r²SCAN+rVV10 run on clean Co(0001), MoCl5 adsorbed on a full inhibitor layer of trimethoxy(propyl)silane (bound by Si(nPr)(OMe)3 → SiC6H15O3* + ½ H2; 1.4 per nm²), less one molecule per cell,, surface cell area 1.47 nm² finished: shortest distance from the molecule's Cl to the surface's Co = 2.36 Å, shortest distance from the molecule's Mo to the surface's Co = 2.57 Å, h(Mo) of the precursor above the uppermost heavy atom of the unperturbed layer = -1.8 Å, adsorbate net charge from Bader analysis = -1.59 e